Simulation summary

Calculations on the zirconium niobium nitride ZrNbN<sub>2</sub> (P-6m2, No. 187) (+4.5% uniaxial deformation along [11-20]) with PBE yield a density of states within about 0.2 eV of the Fermi level of 0.444 states/eV per atom, a mean Fermi velocity of 4.126 10⁵ m/s, an energy relative to the unstrained cell of 28.39 meV/atom and a uniaxial stress, positive in tension of 17.21 GPa.
With LDA, we obtain for 1T-VS<sub>2</sub> (P-3m1, No. 164) (in the PtS<sub>2</sub> lattice) a density of states within about 0.2 eV of the Fermi level of 0.917 states/eV per atom, a mean Fermi velocity of 1.746 10⁵ m/s, a spin polarisation near the Fermi level of 85.87 % and a largest spin moment on one atom of 1.114 μB.
With r2SCAN, we obtain for Ti<sub>2</sub>CN (P4/mmm, No. 123) a density of states within about 0.2 eV of the Fermi level of 0.305 states/eV per atom and a mean Fermi velocity of 6.258 10⁵ m/s.
With PW91, we obtain for the strontium nickel germanide SrNi<sub>2</sub>Ge<sub>2</sub> (I4/mmm, No. 139) a density of states within about 0.2 eV of the Fermi level of 0.630 states/eV per atom.
Calculations on the hafnium cobalt nickel silicide Hf<sub>2</sub>CoNi<sub>2</sub>Si<sub>4</sub> (Imm2, No. 44) with SCAN yield a density of states within about 0.2 eV of the Fermi level of 0.606 states/eV per atom.
Calculations on Pt<sub>3</sub>S<sub>2</sub>Se<sub>4</sub> (Cm, No. 8) (+1% uniaxial deformation along [001]) with LDA yield a density of states within about 0.2 eV of the Fermi level of 0.199 states/eV per atom, an energy relative to the unstrained cell of 0.355 meV/atom and a uniaxial stress, positive in tension of 0.767 GPa.
With PBE, we obtain for La<sub>2</sub>NP (R-3m, No. 166) (remark: doubtful) a density of states within about 0.2 eV of the Fermi level of 0.105 states/eV per atom.
Calculations on Pd<sub>3</sub>Ti<sub>3</sub>GeSi<sub>2</sub> (P-62m, No. 189) (P = 12 GPa) with PBE yield a density of states within about 0.2 eV of the Fermi level of 0.501 states/eV per atom.
With PBEsol, we obtain for δ2-MoN (-0.75% uniaxial deformation along [1-100]) a density of states within about 0.2 eV of the Fermi level of 0.467 states/eV per atom, a mean Fermi velocity of 6.944 10⁵ m/s, an energy relative to the unstrained cell of 0.925 meV/atom and a uniaxial stress, positive in tension of -3.853 GPa.
Calculations on an atomically thin sheet of FeOCl with PBEsol (remark: not the ground state) yield a density of states within about 0.2 eV of the Fermi level of 0.952 states/eV per atom, a spin polarisation near the Fermi level of -46.69 %, a mean in-plane Young's modulus of the sheet of 82.56 N/m and a largest spin moment on one atom of 3.083 μB.
Calculations on the cobalt indium germanide Co<sub>2</sub>InGe (Fm-3m, No. 225) with PBE yield a density of states within about 0.2 eV of the Fermi level of 0.437 states/eV per atom, a mean Fermi velocity of 4.647 10⁵ m/s, a spin polarisation near the Fermi level of 17.01 % and a largest spin moment on one atom of 0.730 μB.
Calculations on Ru<sub>4</sub>RhCo<sub>3</sub> intermetallic (Pmm2, No. 25) (under biaxial strain of +2% in the (001) plane, other dimensions fixed) with PBEsol yield a density of states within about 0.2 eV of the Fermi level of 1.212 states/eV per atom, a spin polarisation near the Fermi level of -0.62 %, a largest spin moment on one atom of 1.210 μB and a mean in-plane stress, positive in tension of 12.43 GPa.
With LDA, we obtain for the potassium iodide KI<sub>3</sub> (I4/mmm, No. 139) (in the RbI<sub>3</sub> lattice) (remark: doubtful: it relaxed to a cell whose proportions differ from the given one's by over 8%) a density of states within about 0.2 eV of the Fermi level of 0.793 states/eV per atom.
Calculations on the lanthanum telluride LaTe (P6<sub>3</sub>mc, No. 186) with r2SCAN yield a density of states within about 0.2 eV of the Fermi level of 1.921 states/eV per atom, a mean Fermi velocity of 1.634 10⁵ m/s and an energy relative to the rocksalt structure of 623.6 meV/atom.
With LDA, we obtain for Mn3CuAs2 (P4mm) a density of states within about 0.2 eV of the Fermi level of 0.675 states/eV per atom, a spin polarisation near the Fermi level of -28.84 % and a largest spin moment on one atom of 3.392 μB.
With PBE+U+D3(BJ), we obtain for the tin zinc oxide SnZnO<sub>2</sub> (P4/mmm, No. 123) a density of states within about 0.2 eV of the Fermi level of 0.224 states/eV per atom and a mean Fermi velocity of 6.129 10⁵ m/s.
Calculations on dhcp Au (initialized in the P63/mmc phase) with PBEsol yield a density of states within about 0.2 eV of the Fermi level of 0.292 states/eV per atom, a mean Fermi velocity of 13.03 10⁵ m/s and an energy relative to the fcc structure of 1.21 meV/atom.
Calculations on the titanium platinum selenide TiPtSe<sub>4</sub> (P2/m, No. 10) with LDA (remark: doubtful) yield a density of states within about 0.2 eV of the Fermi level of 0.297 states/eV per atom.
With rSCAN, we obtain for the niobium titanium nitride Nb<sub>2</sub>Ti<sub>3</sub>N<sub>5</sub> (I4/mmm, No. 139) (+3% uniaxial deformation along [100]) a density of states within about 0.2 eV of the Fermi level of 0.454 states/eV per atom.
With PBEsol, we obtain for the tungsten molybdenum carbide WMoC (I-4m2, No. 119) (+1.6% uniaxial deformation along [110]) a density of states within about 0.2 eV of the Fermi level of 0.412 states/eV per atom, an energy relative to the unstrained cell of 4.269 meV/atom and a uniaxial stress, positive in tension of 6.997 GPa.
With r2SCAN+rVV10, we obtain for In<sub>3</sub>GaBi<sub>4</sub> intermetallic (P-43m, No. 215) a density of states within about 0.2 eV of the Fermi level of 0.044 states/eV per atom.
Calculations on NbSTe (P-6m2) (+1.2% shear strain between [1-100] and [0001]) with r2SCAN+D3(BJ) yield a density of states within about 0.2 eV of the Fermi level of 1.098 states/eV per atom, an energy relative to the unstrained cell of 0.084 meV/atom and a shear stress of 0.110 GPa.
With PBE, we obtain for L12 PdFe<sub>3</sub> a density of states within about 0.2 eV of the Fermi level of 1.143 states/eV per atom, a mean Fermi velocity of 2.782 10⁵ m/s, a spin polarisation near the Fermi level of -75.38 %, a shear modulus (Hill average) of 19.33 GPa, a Young's modulus (Hill average) of 55.77 GPa and an elastic constant C11 of 164.4 GPa.
Calculations on Ca<sub>2</sub>AsVO<sub>6</sub> (I4/m, No. 87) with PBEsol (remark: doubtful: the run may have ended in a false, metastable or unconverged electronic or spin state) yield a density of states within about 0.2 eV of the Fermi level of 0.456 states/eV per atom, a spin polarisation near the Fermi level of 87.24 % and a largest spin moment on one atom of 1.637 μB.
With r2SCAN+rVV10, we obtain for ZrSi3C2Ge2 (P3m1) a density of states within about 0.2 eV of the Fermi level of 0.346 states/eV per atom.
Calculations on MnNiCo<sub>6</sub> intermetallic (P4/mmm, No. 123) with LDA (remark: doubtful) yield a density of states within about 0.2 eV of the Fermi level of 1.538 states/eV per atom, a spin polarisation near the Fermi level of -12.68 % and a largest spin moment on one atom of 1.624 μB.
Calculations on B2 MoTa (under biaxial strain of +1% in the (111) plane) with revPBE yield a density of states within about 0.2 eV of the Fermi level of 0.667 states/eV per atom, a mean Fermi velocity of 7.135 10⁵ m/s, an energy relative to the unstrained cell of 3.027 meV/atom and a mean in-plane stress, positive in tension of 2.786 GPa.
With PBE, we obtain for ZnSb4 (P21/c) (on the lattice of CdSb4) (remark: doubtful) a density of states within about 0.2 eV of the Fermi level of 0.071 states/eV per atom.
Calculations on TaN (P-62m) (+3% biaxial strain in the (0001) plane, other dimensions held) with AM05 yield a density of states within about 0.2 eV of the Fermi level of 0.105 states/eV per atom, an energy relative to the unstrained cell of 47.17 meV/atom and a mean in-plane stress, positive in tension of 20.93 GPa.
Calculations on WC-type MoP (P = 2.5 GPa) with PBE yield a density of states within about 0.2 eV of the Fermi level of 0.396 states/eV per atom and a mean Fermi velocity of 6.122 10⁵ m/s.
Calculations on InBAs<sub>2</sub> (R3m, No. 160) with PW91 yield a density of states within about 0.2 eV of the Fermi level of 0.083 states/eV per atom.
Calculations on Li2InFeO4 (I-4m2) (+3.6% shear strain between [100] and [001]) with PBE yield a density of states within about 0.2 eV of the Fermi level of 0.494 states/eV per atom, a spin polarisation near the Fermi level of -39.37 % and a largest spin moment on one atom of 3.518 μB.